Compound & Symmetry & System & Theory & Remark & Maximum change in position of a host atom [Å] \\
\hline
Pb₅S₈Sn₃ & Pmm2 & neutral sulfur vacancy (VS) (site 2 of 6), 32 atoms/cell & DFT-r2SCAN & doubtful: the cells may differ in a second way, such as a distortion that only some of them made, so their differences needn't come from the stated change & 0.511 \\
B₄Zr₃ & Immm & neutral carbon at an interstitial site (Cᵢ), 35 atoms/cell & DFT-r2SCAN & - & 0.312 \\
Mo₂S₈TaV & P6̄m2 & neutral interstitial tantalum (Taᵢ), 36 atoms/cell & rVV10 & - & 0.144 \\
NaRuBi2O6 & R3 & neutral Na interstitial, 30-atom cell & DFT-r2SCAN & - & 0.495 \\
ZrPdTe4 & P-3m1 & neutral Te interstitial, 24-atom cell & r²SCAN+rVV10 & - & 0.374 \\
Ge₃Se₂Sn₃Te₄ & P1 & neutral hydrogen at an interstitial site (Hᵢ), 24 atoms/cell & r²SCAN+rVV10 & - & 0.327 \\
Au₃BaSi & I4mm & neutral gold vacancy (VAu) (9-fold site), 25 atoms/cell & DFT-r2SCAN & - & 0.394 \\
In2Ga4N5As & P3 & neutral Ga interstitial, 36-atom cell & DFT-r2SCAN & - & 0.728 \\
MnPd₁₄Ti & P4/mmm & neutral carbon at an interstitial site (Cᵢ), 32 atoms/cell & DFT-r2SCAN & - & 0.066 \\
Ni8Ge & I4/mmm & neutral H interstitial, 27-atom cell & DFT-r2SCAN & - & 0.037 \\
HfV2P & Cmcm & neutral B interstitial, 24-atom cell & DFT-r2SCAN & - & 0.297 \\
Zr5Pb3Se & P63/mcm & neutral Pb interstitial, 36-atom cell & DFT-r2SCAN & - & 2.429 \\
Ag₂BS₄Sb & Pmn2₁ & neutral sulfur vacancy (VS) (site 1 of 3), 32 atoms/cell & DFT-r2SCAN & - & 1.075 \\
BiSb₅Sr₈ & I4̄ & neutral oxygen at an interstitial site (Oᵢ), 28 atoms/cell & DFT-r2SCAN & doubtful: a reported test of magnetic order or of stability may not show what is said of it & 1.329 \\
GaPt₂Si & P2₁/m & neutral interstitial gallium (Gaᵢ), 32 atoms/cell & DFT-r2SCAN & - & 0.352 \\
HfZn₃Zr₁₂ & P4/mmm & neutral carbon at an interstitial site (Cᵢ), 32 atoms/cell & DFT-r2SCAN & - & 0.113 \\
AgC₂Cs & P4₂/mmc & neutral hydrogen at an interstitial site (Hᵢ), 32 atoms/cell & DFT-HSE06 & - & 0.549 \\
NbW3S7Se & Cm & neutral S interstitial, 24-atom cell & r²SCAN+D3(BJ) & doubtful: the cells may differ in a second way, such as a distortion that only some of them made, so their differences needn't come from the stated change & 1.043 \\
AgCu₂Pd₃ & P4/mmm & neutral hydrogen at an interstitial site (Hᵢ), 24 atoms/cell & DFT-r2SCAN & - & 0.107 \\
Sc3IrO7 & C2221 & neutral Sc interstitial, 44-atom cell & DFT-r2SCAN & not the ground state & 0.733 \\
Al₆AuBa & P4/mmm & neutral interstitial aluminum (Alᵢ), 32 atoms/cell & DFT-r2SCAN & - & 0.114 \\
K₂Li₂O₄Pb & C2/m & neutral interstitial potassium (Kᵢ), 27 atoms/cell & DFT-r2SCAN & - & 0.628 \\
GeSi5 & P-6m2 & neutral O interstitial, 48-atom cell & DFT-HSE06 & - & 0.360 \\
Si₃Sn & Cm & neutral copper at an interstitial site (Cuᵢ), 40 atoms/cell & DFT-r2SCAN & - & 0.135 \\
BaCa₂Ga₂Zn₂ & R3̄m & neutral oxygen at an interstitial site (Oᵢ), 28 atoms/cell & DFT-PBEsol & - & 1.061 \\
In3Ga3PSb5 & Cm & neutral H interstitial, 36-atom cell & DFT-r2SCAN & - & 0.709 \\
GaHf₃N & Cmcm & neutral interstitial nitrogen (Nᵢ), 30 atoms/cell & DFT-r2SCAN & - & 0.147 \\
CoH₆LaSr & F4̄3m & neutral interstitial lanthanum (Laᵢ), 36 atoms/cell & DFT-PBEsol & - & 0.116 \\
AsBi₂Te & R3̄m & neutral helium at an interstitial site (Heᵢ), 32 atoms/cell & DFT-r2SCAN & - & 0.120 \\
GaIrZr₄ & I422 & neutral boron at an interstitial site (Bᵢ), 24 atoms/cell & DFT-r2SCAN & - & 0.477 \\
HfMg₄O₈Sn & F4̄3m & neutral lithium at an interstitial site (Liᵢ), 28 atoms/cell & DFT-r2SCAN & - & 0.313 \\
AgCa₂Ga₆Sn & P4̄m2 & neutral interstitial gallium (Gaᵢ), 30 atoms/cell & DFT-PBEsol & - & 1.270 \\